Relaxed structures from a DFT study of these cases:
- a 2-atom Zn cluster on bare tetragonal W2N(001), of the β-Mo2N type
- a single Zn adatom on bare tetragonal W2N(001), of the β-Mo2N type
- a 3-atom Zn cluster on bare tetragonal W2N(001), of the β-Mo2N type
- a 4-atom Zn cluster on bare tetragonal W2N(001), of the β-Mo2N type
- a 5-atom Zn cluster on bare tetragonal W2N(001), of the β-Mo2N type
- a 6-atom Zn cluster on bare tetragonal W2N(001), of the β-Mo2N type

They can include metastable forms and reference structures, such as a clean host or a free molecule. Learned potentials proposed many of the starting structures, and made any amorphous part.

A slab (N32W64Zn5), relaxed in r2SCAN+rVV10 with the first 48 atoms held:
101
Lattice="12.1025 0 0 0 12.1025 0 0 0 24.8" pbc="T T F"
W 3.026 0 2
W 9.077 0 2
W 0 3.026 2
W 6.051 3.026 2
W 3.026 6.051 2
W 9.077 6.051 2
W 0 9.077 2
W 6.051 9.077 2
N 4.538 1.513 2.143
N 10.59 1.513 2.143
N 1.513 4.538 2.143
N 7.564 4.538 2.143
N 4.538 7.564 2.143
N 10.59 7.564 2.143
N 1.513 10.59 2.143
N 7.564 10.59 2.143
W 0 0 2.286
W 6.051 0 2.286
W 3.026 3.026 2.286
W 9.077 3.026 2.286
W 0 6.051 2.286
W 6.051 6.051 2.286
W 3.026 9.077 2.286
W 9.077 9.077 2.286
W 1.513 1.513 3.96
W 7.564 1.513 3.96
W 4.538 4.538 3.96
W 10.59 4.538 3.96
W 1.513 7.564 3.96
W 7.564 7.564 3.96
W 4.538 10.59 3.96
W 10.59 10.59 3.96
N 3.026 0 4.103
N 9.077 0 4.103
N 0 3.026 4.103
N 6.051 3.026 4.103
N 3.026 6.051 4.103
N 9.077 6.051 4.103
N 0 9.077 4.103
N 6.051 9.077 4.103
W 4.538 1.513 4.246
W 10.59 1.513 4.246
W 1.513 4.538 4.246
W 7.564 4.538 4.246
W 4.538 7.564 4.246
W 10.59 7.564 4.246
W 1.513 10.59 4.246
W 7.564 10.59 4.246
W 3.021 3.02 5.881
N 1.524 1.529 6.09
N 7.565 1.51 6.077
W 9.066 3.02 6.106
N 4.517 4.518 6.084
N 10.589 4.552 6.061
W 6.048 6.044 6.141
W 12.095 6.089 6.136
N 1.514 7.582 6.086
N 7.559 7.555 6.069
W 3.023 9.082 6.062
W 9.084 9.066 6.121
N 4.536 10.596 6.08
N 10.596 10.593 6.073
W 6.086 12.065 6.118
W 0.017 0.013 6.164
W 12.049 2.991 6.321
W 6.107 3.087 6.325
W 3.052 6.081 6.331
W 9.092 6.06 6.337
W 6.056 9.079 6.331
W 12.086 9.069 6.348
W 2.949 12.046 6.34
W 9.084 12.099 6.329
N 3.025 3.018 7.901
W 4.521 1.544 7.965
W 10.557 1.534 7.981
W 1.571 4.484 7.965
W 7.559 4.475 8.044
W 4.46 7.568 8.028
W 10.567 7.584 7.978
W 7.598 10.554 7.964
W 1.381 1.439 8.14
W 7.497 1.543 8.11
W 10.627 4.546 8.059
W 4.663 4.683 8.133
W 1.481 7.43 8.125
W 7.574 7.604 8.066
W 1.588 10.603 8.051
W 10.573 10.599 8.072
W 4.542 10.683 8.115
N 3.007 9.072 8.184
N 9.111 3.016 8.286
N 12.027 6.046 8.347
N 6.154 6.143 8.323
N 6.148 12.029 8.28
N 9.103 9.078 8.391
N 12.006 12.067 8.382
Zn 3.068 0.137 9.707
Zn 5.924 3.001 9.712
Zn 3.011 5.95 9.778
Zn 3.096 2.984 10.049
Zn 2.769 4.757 11.957

A slab (N32W64Zn5), relaxed in RPBE with the first 48 atoms held:
101
Lattice="12.1025 0 0 0 12.1025 0 0 0 24.8" pbc="T T F"
W 3.026 0 2
W 9.077 0 2
W 0 3.026 2
W 6.051 3.026 2
W 3.026 6.051 2
W 9.077 6.051 2
W 0 9.077 2
W 6.051 9.077 2
N 4.538 1.513 2.143
N 10.59 1.513 2.143
N 1.513 4.538 2.143
N 7.564 4.538 2.143
N 4.538 7.564 2.143
N 10.59 7.564 2.143
N 1.513 10.59 2.143
N 7.564 10.59 2.143
W 0 0 2.286
W 6.051 0 2.286
W 3.026 3.026 2.286
W 9.077 3.026 2.286
W 0 6.051 2.286
W 6.051 6.051 2.286
W 3.026 9.077 2.286
W 9.077 9.077 2.286
W 1.513 1.513 3.96
W 7.564 1.513 3.96
W 4.538 4.538 3.96
W 10.59 4.538 3.96
W 1.513 7.564 3.96
W 7.564 7.564 3.96
W 4.538 10.59 3.96
W 10.59 10.59 3.96
N 3.026 0 4.103
N 9.077 0 4.103
N 0 3.026 4.103
N 6.051 3.026 4.103
N 3.026 6.051 4.103
N 9.077 6.051 4.103
N 0 9.077 4.103
N 6.051 9.077 4.103
W 4.538 1.513 4.246
W 10.59 1.513 4.246
W 1.513 4.538 4.246
W 7.564 4.538 4.246
W 4.538 7.564 4.246
W 10.59 7.564 4.246
W 1.513 10.59 4.246
W 7.564 10.59 4.246
W 3.023 3.023 5.998
N 1.519 1.521 6.134
N 7.564 1.507 6.135
N 4.528 4.529 6.128
N 10.588 4.546 6.12
N 1.512 7.572 6.137
N 7.559 7.558 6.13
N 4.538 10.592 6.131
N 10.596 10.594 6.134
W 0.02 0.015 6.237
W 9.064 3.015 6.205
W 6.04 6.04 6.22
W 0.006 6.074 6.203
W 3.025 9.081 6.19
W 9.082 9.07 6.201
W 6.07 12.08 6.189
W 9.085 0 6.404
W 12.067 3.004 6.391
W 6.085 3.06 6.392
W 3.044 6.072 6.4
W 9.087 6.057 6.403
W 6.052 9.078 6.402
W 12.095 9.075 6.416
W 2.981 12.067 6.407
N 3.031 3.025 8.049
W 4.537 1.529 8.091
W 10.568 1.52 8.089
W 1.544 4.515 8.09
W 7.552 4.5 8.139
W 10.605 4.54 8.149
W 4.491 7.551 8.138
W 10.58 7.572 8.084
W 7.583 10.565 8.073
W 1.431 1.46 8.226
W 7.53 1.569 8.208
W 4.619 4.625 8.228
W 1.52 7.482 8.213
W 7.588 7.606 8.161
W 1.556 10.615 8.154
W 4.509 10.642 8.207
W 10.569 10.585 8.168
N 9.117 3.026 8.445
N 6.133 6.123 8.432
N 3.01 9.073 8.365
N 6.133 12.038 8.375
N 12.042 6.056 8.455
N 9.101 9.076 8.533
N 12.022 12.081 8.492
Zn 3.074 0.123 9.933
Zn 5.93 2.994 9.937
Zn 3.018 5.96 10.002
Zn 2.889 3.045 10.318
Zn 2.835 5.003 12.443

A slab (N32W64Zn6), relaxed in PBEsol with the first 48 atoms held:
102
Lattice="12.1025 0 0 0 12.1025 0 0 0 24.8" pbc="T T F"
W 3.026 0 2
W 9.077 0 2
W 0 3.026 2
W 6.051 3.026 2
W 3.026 6.051 2
W 9.077 6.051 2
W 0 9.077 2
W 6.051 9.077 2
N 4.538 1.513 2.143
N 10.59 1.513 2.143
N 1.513 4.538 2.143
N 7.564 4.538 2.143
N 4.538 7.564 2.143
N 10.59 7.564 2.143
N 1.513 10.59 2.143
N 7.564 10.59 2.143
W 0 0 2.286
W 6.051 0 2.286
W 3.026 3.026 2.286
W 9.077 3.026 2.286
W 0 6.051 2.286
W 6.051 6.051 2.286
W 3.026 9.077 2.286
W 9.077 9.077 2.286
W 1.513 1.513 3.96
W 7.564 1.513 3.96
W 4.538 4.538 3.96
W 10.59 4.538 3.96
W 1.513 7.564 3.96
W 7.564 7.564 3.96
W 4.538 10.59 3.96
W 10.59 10.59 3.96
N 3.026 0 4.103
N 9.077 0 4.103
N 0 3.026 4.103
N 6.051 3.026 4.103
N 3.026 6.051 4.103
N 9.077 6.051 4.103
N 0 9.077 4.103
N 6.051 9.077 4.103
W 4.538 1.513 4.246
W 10.59 1.513 4.246
W 1.513 4.538 4.246
W 7.564 4.538 4.246
W 4.538 7.564 4.246
W 10.59 7.564 4.246
W 1.513 10.59 4.246
W 7.564 10.59 4.246
W 9.061 3.042 5.919
W 0.011 12.092 5.879
W 6.059 0.001 6.146
N 1.5 1.5 6.083
N 7.569 1.523 6.069
N 4.533 4.533 6.065
N 10.579 4.533 6.069
W -0.001 6.044 6.146
W 6.06 6.042 6.125
N 1.513 7.562 6.072
N 7.569 7.57 6.064
W 3.062 9.041 6.104
N 4.541 10.589 6.072
N 10.603 10.602 6.083
W 3.015 3.018 6.151
W 9.085 9.088 6.151
W 3.068 0.055 6.305
W 6.053 3.027 6.318
W 0.064 3.103 6.3
W 9.076 6.05 6.318
W 3.047 6.069 6.319
W 12.047 9.035 6.305
W 6.033 9.056 6.319
W 8.999 12.039 6.3
W 10.612 1.491 7.901
N 9.076 3.027 7.926
N 0.016 12.087 7.891
W 4.495 1.466 8.041
W 1.478 4.524 8.046
W 7.597 4.506 7.992
W 4.554 7.548 7.976
W 10.637 7.608 8.041
W 1.503 10.599 7.963
W 7.578 10.624 8.046
W 7.533 1.449 8.114
W 1.588 1.65 8.132
W 4.577 4.573 8.054
W 10.653 4.57 8.113
W 7.53 7.525 8.054
W 1.465 7.623 8.097
W 10.453 10.515 8.132
W 4.479 10.638 8.097
N 3.096 9.007 8.241
N 3.103 3.113 8.319
N 0.021 6.076 8.303
N 8.989 8.999 8.319
N 6.026 12.081 8.303
N 6.065 6.037 8.361
Zn 9.216 0.15 9.719
Zn 11.953 2.887 9.719
Zn 0.029 9.219 9.703
Zn 2.883 12.073 9.703
Zn 9.143 2.959 10.034
Zn 0.032 12.071 10.005

A slab (N32W64Zn6), relaxed in PBEsol with the first 48 atoms held:
102
Lattice="12.1025 0 0 0 12.1025 0 0 0 24.8" pbc="T T F"
W 3.026 0 2
W 9.077 0 2
W 0 3.026 2
W 6.051 3.026 2
W 3.026 6.051 2
W 9.077 6.051 2
W 0 9.077 2
W 6.051 9.077 2
N 4.538 1.513 2.143
N 10.59 1.513 2.143
N 1.513 4.538 2.143
N 7.564 4.538 2.143
N 4.538 7.564 2.143
N 10.59 7.564 2.143
N 1.513 10.59 2.143
N 7.564 10.59 2.143
W 0 0 2.286
W 6.051 0 2.286
W 3.026 3.026 2.286
W 9.077 3.026 2.286
W 0 6.051 2.286
W 6.051 6.051 2.286
W 3.026 9.077 2.286
W 9.077 9.077 2.286
W 1.513 1.513 3.96
W 7.564 1.513 3.96
W 4.538 4.538 3.96
W 10.59 4.538 3.96
W 1.513 7.564 3.96
W 7.564 7.564 3.96
W 4.538 10.59 3.96
W 10.59 10.59 3.96
N 3.026 0 4.103
N 9.077 0 4.103
N 0 3.026 4.103
N 6.051 3.026 4.103
N 3.026 6.051 4.103
N 9.077 6.051 4.103
N 0 9.077 4.103
N 6.051 9.077 4.103
W 4.538 1.513 4.246
W 10.59 1.513 4.246
W 1.513 4.538 4.246
W 7.564 4.538 4.246
W 4.538 7.564 4.246
W 10.59 7.564 4.246
W 1.513 10.59 4.246
W 7.564 10.59 4.246
W 9.089 3.023 5.898
W 6.04 6.054 5.898
W 6.037 0.008 6.139
N 1.512 1.515 6.062
N 7.578 1.527 6.078
N 4.541 4.549 6.078
N 10.588 4.528 6.078
N 7.55 7.55 6.077
N 1.514 7.562 6.062
W 3.029 9.101 6.121
W 9.091 9.069 6.138
N 4.543 10.598 6.079
N 10.585 10.582 6.079
W 12.099 12.078 6.121
W 3.044 3.046 6.16
W 12.084 6.031 6.16
W 9.063 0.01 6.309
W 5.988 2.971 6.302
W 0.032 3.051 6.313
W 2.994 6.025 6.313
W 9.141 6.106 6.302
W 0.026 9.091 6.319
W 6.065 9.067 6.308
W 2.999 12.088 6.319
N 9.094 3.021 7.91
W 7.564 4.538 7.907
N 6.034 6.056 7.91
W 1.502 1.508 8.048
W 4.543 1.548 8.041
W 10.565 1.537 7.981
W 1.513 4.538 7.984
W 4.563 7.54 7.98
W 10.585 7.529 8.041
W 1.523 7.569 8.048
W 1.513 10.59 7.977
W 7.446 1.457 8.126
W 4.486 4.451 8.124
W 10.642 4.626 8.124
W 7.682 7.62 8.125
W 4.548 10.502 8.102
W 7.564 10.59 8.072
W 10.581 10.677 8.102
N 0.059 0.003 8.305
N 2.967 9.074 8.305
N 9.182 9.103 8.264
N 5.946 12.076 8.265
N 2.948 3.01 8.367
N 0.078 6.067 8.366
Zn 9.059 0.111 9.699
Zn 6.19 3.183 9.723
Zn 8.938 5.894 9.723
Zn 6.069 8.965 9.699
Zn 9.069 3.031 10.017
Zn 6.059 6.046 10.017

A slab (N32W64Zn6), relaxed in PBEsol with the first 48 atoms held:
102
Lattice="12.1025 0 0 0 12.1025 0 0 0 24.8" pbc="T T F"
W 3.026 0 2
W 9.077 0 2
W 0 3.026 2
W 6.051 3.026 2
W 3.026 6.051 2
W 9.077 6.051 2
W 0 9.077 2
W 6.051 9.077 2
N 4.538 1.513 2.143
N 10.59 1.513 2.143
N 1.513 4.538 2.143
N 7.564 4.538 2.143
N 4.538 7.564 2.143
N 10.59 7.564 2.143
N 1.513 10.59 2.143
N 7.564 10.59 2.143
W 0 0 2.286
W 6.051 0 2.286
W 3.026 3.026 2.286
W 9.077 3.026 2.286
W 0 6.051 2.286
W 6.051 6.051 2.286
W 3.026 9.077 2.286
W 9.077 9.077 2.286
W 1.513 1.513 3.96
W 7.564 1.513 3.96
W 4.538 4.538 3.96
W 10.59 4.538 3.96
W 1.513 7.564 3.96
W 7.564 7.564 3.96
W 4.538 10.59 3.96
W 10.59 10.59 3.96
N 3.026 0 4.103
N 9.077 0 4.103
N 0 3.026 4.103
N 6.051 3.026 4.103
N 3.026 6.051 4.103
N 9.077 6.051 4.103
N 0 9.077 4.103
N 6.051 9.077 4.103
W 4.538 1.513 4.246
W 10.59 1.513 4.246
W 1.513 4.538 4.246
W 7.564 4.538 4.246
W 4.538 7.564 4.246
W 10.59 7.564 4.246
W 1.513 10.59 4.246
W 7.564 10.59 4.246
W 9.086 3.017 5.876
W 6.041 6.061 5.916
N 1.515 1.512 6.074
N 7.579 1.526 6.089
W 3.036 3.024 6.148
N 4.545 4.548 6.072
N 10.577 4.523 6.089
N 1.508 7.557 6.066
N 7.554 7.557 6.071
W 3.037 9.065 6.121
W 9.078 9.066 6.148
N 4.545 10.595 6.066
N 10.59 10.588 6.073
W 0.033 12.069 6.097
W 6.06 0.013 6.154
W 12.089 6.042 6.154
W 5.98 2.968 6.301
W 0.043 3.084 6.308
W 3.028 6.055 6.321
W 9.135 6.123 6.301
W 0.017 9.092 6.317
W 6.048 9.074 6.32
W 3.01 12.085 6.318
W 9.019 12.06 6.308
N 9.092 3.01 7.891
W 7.593 4.51 7.902
N 6.049 6.054 7.923
W 4.544 1.541 8.045
W 10.579 1.524 7.961
W 1.475 4.494 8.039
W 4.573 7.529 7.991
W 10.561 7.559 8.045
W 1.526 10.576 7.971
W 7.608 10.628 8.039
W 7.411 1.423 8.137
W 1.46 1.565 8.096
W 4.504 4.477 8.116
W 10.679 4.691 8.137
W 1.546 7.605 8.053
W 7.626 7.599 8.115
W 4.497 10.557 8.053
W 10.538 10.642 8.096
N 0.071 12.032 8.232
N 3.002 3.005 8.31
N 0.085 6.145 8.329
N 9.098 9.1 8.31
N 5.957 12.017 8.329
N 3.038 9.065 8.36
Zn 9.107 0.142 9.701
Zn 11.96 2.996 9.701
Zn 6.191 3.175 9.721
Zn 8.928 5.912 9.72
Zn 9.137 2.966 10.002
Zn 6.135 5.967 10.028

A slab (N32W64Zn6), relaxed in PBEsol with the first 48 atoms held:
102
Lattice="12.1025 0 0 0 12.1025 0 0 0 24.8" pbc="T T F"
W 3.026 0 2
W 9.077 0 2
W 0 3.026 2
W 6.051 3.026 2
W 3.026 6.051 2
W 9.077 6.051 2
W 0 9.077 2
W 6.051 9.077 2
N 4.538 1.513 2.143
N 10.59 1.513 2.143
N 1.513 4.538 2.143
N 7.564 4.538 2.143
N 4.538 7.564 2.143
N 10.59 7.564 2.143
N 1.513 10.59 2.143
N 7.564 10.59 2.143
W 0 0 2.286
W 6.051 0 2.286
W 3.026 3.026 2.286
W 9.077 3.026 2.286
W 0 6.051 2.286
W 6.051 6.051 2.286
W 3.026 9.077 2.286
W 9.077 9.077 2.286
W 1.513 1.513 3.96
W 7.564 1.513 3.96
W 4.538 4.538 3.96
W 10.59 4.538 3.96
W 1.513 7.564 3.96
W 7.564 7.564 3.96
W 4.538 10.59 3.96
W 10.59 10.59 3.96
N 3.026 0 4.103
N 9.077 0 4.103
N 0 3.026 4.103
N 6.051 3.026 4.103
N 3.026 6.051 4.103
N 9.077 6.051 4.103
N 0 9.077 4.103
N 6.051 9.077 4.103
W 4.538 1.513 4.246
W 10.59 1.513 4.246
W 1.513 4.538 4.246
W 7.564 4.538 4.246
W 4.538 7.564 4.246
W 10.59 7.564 4.246
W 1.513 10.59 4.246
W 7.564 10.59 4.246
W 3.023 9.079 5.888
W 12.075 0.028 6.122
N 1.509 1.513 6.069
N 7.562 1.506 6.062
W 3.026 3.025 6.09
W 9.078 3.026 6.114
N 4.543 4.536 6.066
N 10.594 4.543 6.065
W 6.085 6.019 6.114
W 0.008 6.059 6.147
N 1.526 7.577 6.08
N 7.569 7.559 6.067
W 9.078 9.08 6.098
N 4.524 10.578 6.076
N 10.59 10.594 6.07
W 6.044 12.091 6.143
W 3.071 0.043 6.304
W 9.082 0.007 6.316
W 6.063 3.033 6.314
W 12.093 3.017 6.316
W 2.973 5.999 6.302
W 9.068 6.043 6.318
W 12.057 9.03 6.308
W 6.096 9.12 6.301
N 3.028 9.077 7.906
W 4.484 1.508 8.025
W 10.563 1.54 7.966
W 1.575 4.539 8.028
W 7.588 4.513 7.966
W 4.512 7.61 7.953
W 10.592 7.622 8.028
W 7.562 10.534 8.027
W 1.55 10.556 7.978
W 1.525 1.44 8.091
W 7.583 1.535 8.051
W 10.573 4.515 8.054
W 4.527 4.613 8.09
W 1.39 7.438 8.126
W 7.485 7.581 8.091
W 10.661 10.578 8.094
W 4.667 10.7 8.121
N 3.03 3.024 8.214
N 9.073 9.075 8.226
N 6.134 0.079 8.311
N 12.031 0.072 8.275
N 6.12 5.984 8.264
N 12.02 5.967 8.315
N 9.076 3.026 8.373
Zn 3.083 6.182 9.698
Zn 0.108 9.108 9.702
Zn 3.007 11.985 9.697
Zn 5.95 9.042 9.767
Zn 2.974 9.048 10.069
Zn 4.746 8.846 11.955

A slab (N32W64Zn6, net moment 0.2 μB), relaxed in r2SCAN+rVV10 with the first 48 atoms held:
102
Lattice="12.1025 0 0 0 12.1025 0 0 0 24.8" pbc="T T F"
W 3.026 0 2
W 9.077 0 2
W 0 3.026 2
W 6.051 3.026 2
W 3.026 6.051 2
W 9.077 6.051 2
W 0 9.077 2
W 6.051 9.077 2
N 4.538 1.513 2.143
N 10.59 1.513 2.143
N 1.513 4.538 2.143
N 7.564 4.538 2.143
N 4.538 7.564 2.143
N 10.59 7.564 2.143
N 1.513 10.59 2.143
N 7.564 10.59 2.143
W 0 0 2.286
W 6.051 0 2.286
W 3.026 3.026 2.286
W 9.077 3.026 2.286
W 0 6.051 2.286
W 6.051 6.051 2.286
W 3.026 9.077 2.286
W 9.077 9.077 2.286
W 1.513 1.513 3.96
W 7.564 1.513 3.96
W 4.538 4.538 3.96
W 10.59 4.538 3.96
W 1.513 7.564 3.96
W 7.564 7.564 3.96
W 4.538 10.59 3.96
W 10.59 10.59 3.96
N 3.026 0 4.103
N 9.077 0 4.103
N 0 3.026 4.103
N 6.051 3.026 4.103
N 3.026 6.051 4.103
N 9.077 6.051 4.103
N 0 9.077 4.103
N 6.051 9.077 4.103
W 4.538 1.513 4.246
W 10.59 1.513 4.246
W 1.513 4.538 4.246
W 7.564 4.538 4.246
W 4.538 7.564 4.246
W 10.59 7.564 4.246
W 1.513 10.59 4.246
W 7.564 10.59 4.246
W 9.091 3.02 5.874
W 6.037 6.057 5.874
W 6.037 0.011 6.135
N 1.512 1.517 6.067
N 7.584 1.535 6.086
N 10.581 4.521 6.091
N 4.548 4.556 6.091
N 7.544 7.542 6.086
N 1.514 7.56 6.067
W 3.03 9.106 6.121
W 9.091 9.066 6.134
N 4.543 10.603 6.085
N 10.585 10.576 6.085
W 12.099 12.073 6.121
W 3.044 3.051 6.168
W 12.084 6.026 6.168
W 9.062 0.008 6.329
W 5.968 2.954 6.326
W 0.041 3.06 6.332
W 2.984 6.017 6.332
W 9.16 6.123 6.326
W 0.033 9.093 6.336
W 6.066 9.069 6.328
W 2.993 12.087 6.337
N 9.094 3.026 7.895
W 7.564 4.538 7.902
N 6.035 6.051 7.894
W 10.556 1.543 7.983
W 1.513 4.538 7.994
W 4.572 7.534 7.983
W 1.513 10.59 7.981
W 7.436 1.447 8.141
W 1.5 1.505 8.059
W 4.548 1.547 8.056
W 4.475 4.435 8.143
W 10.653 4.642 8.143
W 10.58 7.529 8.055
W 1.525 7.572 8.059
W 7.692 7.63 8.14
W 4.546 10.48 8.118
W 7.564 10.59 8.09
W 10.582 10.699 8.118
N 0.065 0.007 8.324
N 2.96 9.07 8.324
N 9.198 9.111 8.269
N 5.93 12.068 8.269
N 2.933 3.001 8.401
N 0.092 6.076 8.401
Zn 9.057 0.12 9.719
Zn 6.207 3.194 9.737
Zn 8.921 5.883 9.737
Zn 6.071 8.956 9.719
Zn 9.071 3.034 10.005
Zn 6.057 6.043 10.005

A slab (N32W64Zn6), relaxed in RPBE with the first 48 atoms held:
102
Lattice="12.1025 0 0 0 12.1025 0 0 0 24.8" pbc="T T F"
W 3.026 0 2
W 9.077 0 2
W 0 3.026 2
W 6.051 3.026 2
W 3.026 6.051 2
W 9.077 6.051 2
W 0 9.077 2
W 6.051 9.077 2
N 4.538 1.513 2.143
N 10.59 1.513 2.143
N 1.513 4.538 2.143
N 7.564 4.538 2.143
N 4.538 7.564 2.143
N 10.59 7.564 2.143
N 1.513 10.59 2.143
N 7.564 10.59 2.143
W 0 0 2.286
W 6.051 0 2.286
W 3.026 3.026 2.286
W 9.077 3.026 2.286
W 0 6.051 2.286
W 6.051 6.051 2.286
W 3.026 9.077 2.286
W 9.077 9.077 2.286
W 1.513 1.513 3.96
W 7.564 1.513 3.96
W 4.538 4.538 3.96
W 10.59 4.538 3.96
W 1.513 7.564 3.96
W 7.564 7.564 3.96
W 4.538 10.59 3.96
W 10.59 10.59 3.96
N 3.026 0 4.103
N 9.077 0 4.103
N 0 3.026 4.103
N 6.051 3.026 4.103
N 3.026 6.051 4.103
N 9.077 6.051 4.103
N 0 9.077 4.103
N 6.051 9.077 4.103
W 4.538 1.513 4.246
W 10.59 1.513 4.246
W 1.513 4.538 4.246
W 7.564 4.538 4.246
W 4.538 7.564 4.246
W 10.59 7.564 4.246
W 1.513 10.59 4.246
W 7.564 10.59 4.246
W 9.084 3.023 5.976
W 6.044 6.054 5.976
N 1.515 1.516 6.126
N 7.574 1.523 6.136
N 10.585 4.526 6.14
N 4.543 4.551 6.14
N 1.51 7.561 6.125
N 7.554 7.554 6.136
N 4.543 10.597 6.141
N 10.585 10.583 6.141
W 6.041 0.007 6.221
W 3.048 3.041 6.237
W 12.08 6.036 6.237
W 3.034 9.098 6.201
W 9.087 9.07 6.221
W 12.095 12.081 6.201
W 9.066 0.008 6.394
W 0.024 3.044 6.398
W 5.997 2.98 6.388
W 3.002 6.032 6.398
W 9.131 6.097 6.388
W 0.026 9.09 6.405
W 6.063 9.069 6.394
W 3 12.089 6.405
N 9.088 3.022 8.034
W 7.564 4.538 8.033
N 6.04 6.054 8.034
W 4.543 1.546 8.149
W 10.564 1.531 8.095
W 1.513 4.539 8.085
W 4.564 7.545 8.095
W 10.585 7.531 8.149
W 1.513 10.59 8.088
W 1.502 1.506 8.152
W 7.462 1.47 8.234
W 4.485 4.444 8.234
W 10.643 4.633 8.234
W 1.523 7.571 8.152
W 7.667 7.607 8.234
W 4.548 10.501 8.21
W 7.564 10.59 8.187
W 10.579 10.678 8.21
N 9.178 9.099 8.394
N 5.95 12.08 8.394
N 0.06 0.003 8.459
N 2.94 3.006 8.516
N 0.085 6.071 8.516
N 2.965 9.074 8.459
Zn 9.056 0.098 9.936
Zn 6.197 3.177 9.947
Zn 8.931 5.9 9.946
Zn 6.072 8.978 9.936
Zn 9.264 3.029 10.265
Zn 5.87 6.049 10.264

A slab (N32W64Zn6, net moment 0.3 μB), relaxed in r2SCAN+rVV10 with the first 48 atoms held:
102
Lattice="12.1025 0 0 0 12.1025 0 0 0 24.8" pbc="T T F"
W 3.026 0 2
W 9.077 0 2
W 0 3.026 2
W 6.051 3.026 2
W 3.026 6.051 2
W 9.077 6.051 2
W 0 9.077 2
W 6.051 9.077 2
N 4.538 1.513 2.143
N 10.59 1.513 2.143
N 1.513 4.538 2.143
N 7.564 4.538 2.143
N 4.538 7.564 2.143
N 10.59 7.564 2.143
N 1.513 10.59 2.143
N 7.564 10.59 2.143
W 0 0 2.286
W 6.051 0 2.286
W 3.026 3.026 2.286
W 9.077 3.026 2.286
W 0 6.051 2.286
W 6.051 6.051 2.286
W 3.026 9.077 2.286
W 9.077 9.077 2.286
W 1.513 1.513 3.96
W 7.564 1.513 3.96
W 4.538 4.538 3.96
W 10.59 4.538 3.96
W 1.513 7.564 3.96
W 7.564 7.564 3.96
W 4.538 10.59 3.96
W 10.59 10.59 3.96
N 3.026 0 4.103
N 9.077 0 4.103
N 0 3.026 4.103
N 6.051 3.026 4.103
N 3.026 6.051 4.103
N 9.077 6.051 4.103
N 0 9.077 4.103
N 6.051 9.077 4.103
W 4.538 1.513 4.246
W 10.59 1.513 4.246
W 1.513 4.538 4.246
W 7.564 4.538 4.246
W 4.538 7.564 4.246
W 10.59 7.564 4.246
W 1.513 10.59 4.246
W 7.564 10.59 4.246
W 3.023 9.078 5.859
W 3.025 3.024 6.047
W 12.069 0.034 6.133
N 1.511 1.515 6.081
N 7.559 1.504 6.065
W 9.077 3.028 6.108
N 4.541 4.534 6.078
N 10.596 4.546 6.068
W 6.095 6.011 6.124
N 1.534 7.586 6.095
N 7.572 7.561 6.077
W 9.078 9.079 6.054
N 4.516 10.57 6.091
N 10.59 10.592 6.082
W 0.009 6.061 6.157
W 6.043 12.091 6.153
W 9.079 0.009 6.331
W 3.086 0.061 6.328
W 6.066 3.032 6.33
W 12.092 3.02 6.331
W 2.959 5.982 6.325
W 9.069 6.04 6.335
W 12.039 9.015 6.332
W 6.112 9.136 6.323
N 3.029 9.078 7.89
W 4.46 1.521 8.036
W 10.55 1.552 7.965
W 1.599 4.527 8.038
W 7.601 4.502 7.967
W 4.493 7.627 7.951
W 10.581 7.645 8.038
W 1.569 10.539 7.978
W 7.574 10.512 8.035
W 1.495 1.41 8.112
W 7.578 1.53 8.061
W 10.581 4.519 8.064
W 4.555 4.644 8.109
W 1.363 7.409 8.145
W 7.453 7.556 8.11
W 10.689 10.608 8.113
W 4.699 10.731 8.14
N 3.031 3.024 8.172
N 9.073 9.074 8.187
N 6.155 0.098 8.345
N 12.019 0.083 8.32
N 12.002 5.948 8.348
N 6.13 5.976 8.307
N 9.077 3.026 8.395
Zn 3.089 6.186 9.71
Zn 0.114 9.114 9.712
Zn 3.001 11.983 9.706
Zn 5.939 9.034 9.778
Zn 2.993 9.043 10.059
Zn 4.75 8.795 11.969
